r2SCAN+rVV10 gives the reaction Ge2H6(g) → GeH3* + GeH3* (dissociative adsorption; the two halves go to facing atoms of two dimer rows) at whichever two nearby dimer atoms give the lowest path (bare Si and bare Si) on biaxially strained (+1.5%) clean Si(001)-(2×1) (surface supercell of 2.44 nm²) (remark: the path was followed in a higher electronic state) a zero-point correction to the reaction energy (from the separated reactants to the product) of 0.05 eV.
r2SCAN+rVV10 predicts that the etch step H(g) → H (on its neighbour Si), with the surface's Ge-Si parted (the first reaction of H• near the Ge-Si back bond of (*Si)2GeH2; once the site has reacted with 1 H2) on Si0.5Ge0.5(100)-(2×1) with one H per dimer atom (at a site where one Si atom starts bonded to Si at 2.36, Ge at 2.38, Ge at 2.39, Ge at 2.40 Å, 1.22 nm² cell) (remark: one random arrangement of the alloy) has a zero-point correction to the reaction energy (from the separated reactants to the product) of 0.19 eV.